Simulation summary

r2SCAN meta-GGA run on Nb4CoNi5Al2 (Amm2) finished: density of states within about 0.4 eV of the Fermi level = 1.173 states/eV per atom
r2SCAN meta-GGA run on MoNiCu (P-6m2), neutral Mo-on-Ni antisite, 36-atom cell finished: density of states within about 0.4 eV of the Fermi level = 0.533 states/eV per atom
DFT (PBEsol) run on ZrFe4Au (F-43m) finished: density of states within about 0.4 eV of the Fermi level = 0.929 states/eV per atom, spin polarisation near the Fermi level = -33.93 %, largest spin moment on one atom = 1.964 μB
rVV10 run on Nb2CSe2 (P-3m1), N substituting for C, 25% N finished: density of states within about 0.4 eV of the Fermi level = 0.273 states/eV per atom
DFT (PBEsol) run on SrCuGe (P213), Pd substituting for Cu, 1 in 8 (remark: doubtful: the average over energy may be far from the value at the Fermi level itself, and can even change the other way) finished: density of states within about 0.4 eV of the Fermi level = 0.481 states/eV per atom
HSE12s run on NbTi3O8 (Pmm2), F atom occupying an O lattice site (site 2 of 6), 1 in 16 finished: density of states within about 0.4 eV of the Fermi level = 0.320 states/eV per atom
PBEsol+SOC run on MoIr3 (P63/mmc), Rh substituting for Mo, 1 in 6 finished: density of states within about 0.4 eV of the Fermi level = 0.777 states/eV per atom
HSE06 hybrid DFT run on Mg3Pd4In2 (P-3m1), Ga substituting for In, 1 in 8 finished: density of states within about 0.4 eV of the Fermi level = 0.309 states/eV per atom